DFT results

spinel sodium wolframate was studied in r2SCAN, where its volumetric mass density equals 5.20 g/cm^3, its E_hull (compound itself excluded from the hull) equals -78 meV atom⁻¹ and its cohesion energy equals 5.41 eV/atom.

CoTi2Se4 [C2/m, no. 12] was studied in r2SCAN, where its volumetric mass density equals 5.88 g/cm^3, its E_hull (compound itself excluded from the hull) equals 25 meV atom⁻¹, its cohesion energy equals 4.55 eV/atom and its D(E_F) equals 0.46 per eV per atom.

Experiment gives Ba2SiTe4 (P21/m) a density of 5.22 g/cm³ (monoclinic). Within r2SCAN, Ba2SiTe4 [P2_1/m, no. 11] is found to have a volumetric mass density of 5.04 g/cm^3, an E_hull (compound itself excluded from the hull) of -3 meV atom⁻¹ and a cohesion energy of 3.83 eV/atom.

When MgNb2O6 (Pbcn) is measured, the density is 5.04 g/cm³ (columbite). columbite magnesium metaniobate was studied in r2SCAN+rVV10, where its volumetric mass density equals 5.02 g/cm^3, its E_hull (compound itself excluded from the hull) equals -59 meV atom⁻¹ and its cohesion energy equals 6.64 eV/atom.

Within r2SCAN+U, Ba4CaCu2Cr4F28 [C2, no. 5] is found to have a volumetric mass density of 4.50 g/cm^3 and an E_hull (compound itself excluded from the hull) of 20 meV atom⁻¹.

lithium scandium oxide (LiScO2) [I4_1/amd, no. 141] was studied in r2SCAN, where its volumetric mass density equals 3.42 g/cm^3 and its E_hull (compound itself excluded from the hull) equals -67 meV atom⁻¹.

Within r2SCAN+U, cobalt(II) arsenate hydroxide (Co2(AsO4)(OH)) [Pnnm, no. 58] is found to have a volumetric mass density of 4.20 g/cm^3 and an E_hull (compound itself excluded from the hull) of -18 meV atom⁻¹.

Within r2SCAN, NaPd6As4 [P-6m2, no. 187] is found to have a volumetric mass density of 8.73 g/cm^3, an E_hull (compound itself excluded from the hull) of 29 meV atom⁻¹, a cohesion energy of 3.79 eV/atom and a D(E_F) of 0.58 per eV per atom.

(SF6)7(PF6) [Im-3m, no. 229] was studied in rev-vdW-DF2, where its volumetric mass density equals 2.40 g/cm^3, its E_hull (compound itself excluded from the hull) equals 18 meV atom⁻¹ and its D(E_F) equals 0.33 per eV per atom.

Sm2Mo2C3 [P2_1/c, no. 14] was studied in r2SCAN, where its volumetric mass density equals 8.14 g/cm^3, its E_hull (compound itself excluded from the hull) equals 19 meV atom⁻¹ and its D(E_F) equals 0.33 per eV per atom.

Ca7TiRu16O48 [P31m, no. 157] was studied in r2SCAN, where its volumetric mass density equals 5.06 g/cm^3, its E_hull (compound itself excluded from the hull) equals 40 meV atom⁻¹ and its cohesion energy equals 5.21 eV/atom.

Within r2SCAN, Mg16Ag40Sn8F [Cm, no. 8] (spin-restricted) is found to have a volumetric mass density of 7.88 g/cm^3, a cohesion energy of 2.74 eV/atom and a D(E_F) of 0.271 per eV per atom.

Within r2SCAN, ordered Zr0.5Ti0.5As [P4/mmm, no. 123] is found to have a volumetric mass density of 6.24 g/cm^3, an E_hull (compound itself excluded from the hull) of 106 meV atom⁻¹, a cohesion energy of 5.12 eV/atom and a D(E_F) of 0.54 per eV per atom.

TmRhSb [Pnma] was studied in r2SCAN, where its volumetric mass density equals 10.61 g/cm^3, its E_hull (compound itself excluded from the hull) equals -46 meV atom⁻¹ and its D(E_F) equals 0.42 per eV per atom.

As measured, Cu2CdSnS4 (tetragonal, I-42m) has a density of 4.75 g/cm³ (experimental). wurtzite-stannite copper cadmium tin sulphide was studied in r2SCAN, where its volumetric mass density equals 4.77 g/cm^3, its E_hull (compound itself excluded from the hull) equals 9 meV atom⁻¹ and its cohesion energy equals 3.50 eV/atom.

Cu3Cd2O5 [Cmmm, no. 65] was studied in r2SCAN, where its volumetric mass density equals 7.14 g/cm^3, its E_hull (compound itself excluded from the hull) equals 114 meV atom⁻¹ and its cohesion energy equals 3.65 eV/atom.